unsupported 8-cation-layer Hf₀.₅Zr₀.₅O₂ (1̄01) slab cleaved from the monoclinic P21/c phase, interleaved Hf and Zr planes, top and bottom surfaces each with 1 H₂O adsorbed per 35 Å² cell | PBEsol on r2SCAN+rVV10 geometries (remark: not checked against measurements; sensitive to the arrangement of H) | magnitude of the vacuum-level offset between the two faces: 0.00 eV
t-ZrO₂ (101) slab in vacuum (P42/nmc, 5 cation layers), O exchanged for NH on both surfaces at 2 per 45 Å² each, indexed to lattice parameters 3.6, 3.6 and 5.2 Å | r2SCAN on r2SCAN+rVV10 geometries (remark: not checked against measurements; sensitive to the arrangement of H) | magnitude of the vacuum-level offset between the two faces: 0.00 eV
vacuum-separated HfO₂ (100) slab containing 6 cation planes and constructed from the nonpolar orthorhombic structure (space group Pbcn), O exchanged for NH on both surfaces at 1 per 30 Å² each, indexed to lattice parameters 4.9, 5.7 and 5.2 Å | r2SCAN+rVV10 (remark: not checked against measurements; sensitive to the arrangement of H) | magnitude of the vacuum-level offset between the two faces: 0.00 eV | ionization energy shift with respect to the bare film (referenced to the bulk band edge, average of both faces): -1.21 eV
free-standing (101̄0)-cut membrane of corundum-structured Al₂O₃ (R3̄c) comprising 12 cationic layers, indexing cell 4.8 Å × 4.8 Å × 13.0 Å, H₂O uptake of 6 per 62 Å² per side | LDA on r2SCAN+rVV10 geometries (remark: not checked against measurements; sensitive to the arrangement of H) | magnitude of the vacuum-level offset between the two faces: 0.00 eV
unsupported (100) thin film of β-phase (C2/m) Ga₂O₃ with a thickness of 6 cation layers, indices based on a 12.2 × 3.0 × 5.8 Å unit cell, 2×1 supercell, coverage of 4 HF per 35 Å² on each side | PBEsol on r2SCAN+rVV10 geometries (remark: not checked against measurements; some molecules are loosely bound and turn easily; sensitive to the arrangement of H) | magnitude of the vacuum-level offset between the two faces: 0.00 eV
I41/amd TiO₂ (anatase) as a freestanding (001) slab 6 cation layers thick, (2×2) surface cell of 57 Å², 3 H₂O adsorbed per side | PBEsol on r2SCAN+rVV10 geometries (remark: not checked against measurements; sensitive to the arrangement of H) | magnitude of the vacuum-level offset between the two faces: 0.00 eV
a free-standing (111) film of 5 cation layers cut from cubic (fluorite, Fm-3m) CeO2, with 3 H2O taken up on each face per 51 Å² cell | PBEsol on r2SCAN+rVV10 geometries (remark: not checked against measurements; sensitive to the arrangement of H) | magnitude of the vacuum-level offset between the two faces: 0.42 eV